amorphous HfO2 surface with an OH density of 6.7 nm⁻², inhibitor layer of pivalic acid (bound by tBuCOOH + OH* → C5H9O2* + H2O), 1.19 nm² cell, 0.8 molecules per nm² by r2SCAN+rVV10 (remark: one patch of a glass that a learned potential made) => absolute energy of the slab's highest occupied level (vs. vacuum) -5.32 eV, slab CBM vs. vacuum -0.95 eV
aqueous-phase deprotonation step [TiOCl2(H2O)3] → [TiOCl2(OH)(H2O)2]⁻ + H⁺ by LC-ωPBE-D3(BJ)/SMD//B3LYP-D4 with no outer waters and a literature proton hydration energy (remark: the same calculation in ωB97M-V/SMD missed its lab check; the method's mean absolute error on like measurements is 4.1 log units; a structure keeps a stray imaginary mode) => pK_a at 25 °C 3.8
amorphous In-Ga-Zn oxide (In:Ga:Zn = 2:2:1), O atom (of a hydroxyl; neighbours Zn at 1.99 Å (which has 4 O), In at 2.17 Å (5 O), In at 2.59 Å (6 O); H at 1.010 Å; 1.01 Å from the defect) at interstitial H (charge +1; as a hydroxyl; nearest metals Zn at 2.4 Å, In at 2.6 Å, In at 2.7 Å, Zn at 2.8 Å and Ga at 2.9 Å) by r²SCAN (remark: such values missed their lab check; a learned potential made the glass) => electric quadrupole coupling constant C_Q of the O-17 nucleus -3.34 MHz, electric field gradient asymmetry parameter 0.42
Ba-alloyed SrTiO3 perovskite with 1 Ba on the Sr sublattice per 4 formula units, (001) film at -2% biaxial strain, space group Cmm2, pseudocubic axes a ≤ b by PBEsol on r2SCAN+rVV10 geometries (remark: this method missed its lab check; for one orientation of the dopants; its symmetry isn't settled) => optical dielectric constant ε_opt (E ∥ a) 6.23, electronic dielectric constant ε∞ along b 6.22, ε∞ along c 5.53